RPBE//r²SCAN+rVV10 predicts that the reaction Te (adatom) + As (top layer) → Te (top layer) + As (adatom) (incorporation of an adatom) on otherwise bare Si(001)-2×1 surface with a full top layer of As atoms (2.36 nm² cell) (remark: not checked against measurements) has a reaction energy for incorporation (negative = exothermic) of 0.87 eV. r²SCAN+rVV10 gives the reaction Be (adatom) + In (top layer) → Be (top layer) + In (adatom) (incorporation of an adatom) on InAs(110) clean surface (1.57 nm² cell) (remark: not checked against measurements) a reaction energy for incorporation (negative = exothermic) of -1.83 eV. rev-vdW-DF2//r²SCAN+rVV10 gives the reaction Bi (adatom) + P (top layer) → Bi (top layer) + P (adatom) (incorporation of an adatom) on clean InP(110) (1.47 nm² cell) (remark: not checked against measurements) a reaction energy for incorporation (negative = exothermic) of 0.50 eV.